r2SCAN+rVV10 run on CaYbAsBr (R3m, #160) finished: ρλ product along the least favorable axis = 273 ×10⁻¹⁶ Ω m²